Simulation summary

Crystal & Space group & Theory & Remark & Mixing energy relative to HfCoNiIn and ZrCoNiIn in the F-43m structure [meV per atom] \\
\hline
HfZrCo2Ni2In2 & P-4m2 & BEEF-vdW & doubtful & 0.656 \\